{"compound": "clean Ru(0001) vs. a-Si3N4 bearing 4.3 NH2/nm² and 4.3 NH/nm²", "system": "initial uptake of bis(2,4-dimethylpentadienyl)ruthenium after the inhibitor acetylacetone (enol) (100 Pa; a layer with a one-molecule gap in each cell wherever it stays), precursor at 10 Pa", "method": "transition-state theory on optB88-vdW//r²SCAN+rVV10 (no better than guessing on published processes)", "remark": "r2SCAN+rVV10 missed its lab check on sticking probabilities; first steps on ideal surfaces, not a film's selectivity; one patch of a glass that a learned potential made; the slab has a lower form; this approach missed its lab check on selectivity; uptake on Ru(0001) may be too high", "orders of magnitude by which uptake on Ru(0001) is faster than on Si3N4 at 150 °C": 23.2, "orders of magnitude by which uptake on Ru(0001) is faster than on Si3N4 at 250 °C": 18.4, "orders of magnitude by which uptake on Ru(0001) is faster than on Si3N4 at 350 °C": 15.2}